{"formula": "a 4-atom Pt cluster on monolayer MoTe2", "case": "lowest form found, unreacted with the surface", "xc": "rev-vdW-DF2", "remark": "the same calculation in r2SCAN+rVV10 missed its lab check", "E_b = [n E_adatom/slab − E_cluster/slab − (n − 1) E_slab]/n [eV]": 0.55, "energy to remove one atom from the cluster as an isolated adatom [eV]": 1.34, "formation energy per atom relative to the bulk metal [eV]": 1.84, "energy required to break up into separate 2- and 2-atom clusters on the surface [eV]": 2.26}
{"formula": "a-Ga-Zn-O (cation ratio Ga:Zn = 2:1)", "case": "O atom (bonded to 3 Ga; to 2 Ga and 1 Zn without the defect; 3.57 Å from the defect) at an O vacancy holding one H (charge +1; as H on metal; the missing O was bonded to 2 Ga and 1 Zn; nearest metals Ga at 1.7 Å, Zn at 3.0 Å, Ga at 3.0 Å, Ga at 3.2 Å and Ga at 3.5 Å)", "xc": "r2SCAN", "remark": "not checked against measurements; a learned potential made the glass; includes a lasting rearrangement of the glass; without the cell's charged background, about 0.2 eV higher per unit of positive charge; with the core hole its sign may differ", "initial-state contribution to the O 1s binding energy shift from the average over O atoms in the defect-free film [eV]": -0.04, "O 1s binding energy shift without final-state effects, relative to the same atom in the absence of the defect [eV]": 0.27}
{"formula": "lead-doped silicon (Fd-3m) with a substitutional dopant concentration of 3.9×10²⁰ cm⁻³ (0.781 at.%)", "case": "neutral dopants on a regular lattice, r2SCAN cell of the dopant-free crystal, SOC off", "xc": "LAK on r2SCAN geometries", "remark": "not checked against measurements", "ratio of free-carrier concentration in the host bands to dopant concentration": 0.00}
{"formula": "ordered In0.5Ga0.5As", "case": "recoiling In atom, ZB with CuAu ordering, 4 As nearest neighbours, 144-atom cell, 0 K, PKA direction ~3° off [-1-1-1], 67° off the nearest-neighbour bond, straight-line miss distance 2.1 Å at the As atom 4.3 Å ahead, single run at 9.09 eV", "xc": "r2SCAN", "remark": "not checked against measurements; may be off, as a trajectory didn't conserve energy well", "excess potential energy ΔE_pot over the pristine lattice at the trajectory's highest-energy snapshot [eV]": 7.35}